* InGaZnO4 in the amorphous state, O atom (neighbours Ga at 1.85 Å (which has 4 O), Zn at 1.97 Å (5 O), In at 2.12 Å (5 O)), defect-free, melt-quenched sample 3: r²SCAN ΔSCF (remark: not checked against measurements; a learned potential made the glass) ΔBE(O 1s) relative to the O mean in the defect-free film -0.04 eV